{"formula": "one C atom replacing O in the vicinity of the bixbyite-type In2O3(001)/amorphous Al2O3 interface", "case": "6.2 Å away from interface 1, within the bixbyite In2O3", "xc": "HISS", "remark": "one site in one model; one charge is only metastable; the defect moves or rebonds away from this site; includes a wider rearrangement of the stack; an unsure charge correction; its depth differs with its charge; the same calculation in HSE06 missed its lab check", "ε(+6/+5) − E_VBM of bixbyite In2O3 [eV]": 3.77}